Benchmark for Y5Ga3 (P63/mcm)

Lattice constant a: calculated: r2SCAN meta-GGA 8.61 Å | expt.: 8.567 Å (Si3Mn5 type)
Lattice constant c: calculated: r2SCAN meta-GGA 6.578 Å | expt.: 6.468 Å (Si3Mn5 type)